Calculated properties

[r²SCAN] amorphous In-Ga-Zn oxide (In:Ga:Zn = 3:2:1), O atom (bonded to 4 In; 3.36 Å from the defect) at an O vacancy holding one H (charge -1; as H on metal; the missing O was bonded to 3 In; nearest metals In at 1.9 Å, In at 2.0 Å, In at 2.4 Å, In at 3.0 Å and Ga at 3.5 Å) (remark: such values missed their lab check; a learned potential made the glass; metals trap two of the electrons, and in HSE06 such forms are almost never as stable as charge +1): oxygen-17 quadrupolar coupling C_Q = -2.13 MHz, electric-field-gradient (EFG) asymmetry η = 0.80
[HSE06 on r2SCAN geometries] amorphous mixed oxide of indium, gallium and zinc in the atomic proportions 2:3:1, O atom (bonded to 1 In and 2 Ga; to 2 In and 2 Ga without the defect; 2.17 Å from the defect) at an O vacancy (charge 0; the missing O was bonded to 2 In and 2 Ga; nearest metals In at 1.9 Å, Ga at 1.9 Å, Ga at 2.4 Å, In at 2.4 Å and In at 3.6 Å) (remark: such values missed their lab check; a learned potential made the glass): oxygen-17 quadrupolar coupling C_Q = 5.68 MHz